calcium- and silicon-codoped wurtzite GaN, with 16.7% and 16.7% of cation sites occupied, respectively, (0001) film at -2% biaxial strain, one quasi-random Ga32Ca8Si8N48 cell | r2SCAN (remark: not checked against measurements; functionals disagree widely) | thickness-mode electromechanical coupling coefficient kt² 0.1 %
wurtzite AlN in which Ti replaces 4.17% of the cations and C replaces 4.17% of the anions, stress-free, one quasi-random Al46Ti2C2N46 cell | PBEsol (remark: the same calculation in r2SCAN+rVV10 missed its lab check) | thickness-mode electromechanical coupling coefficient kt² 7.9 %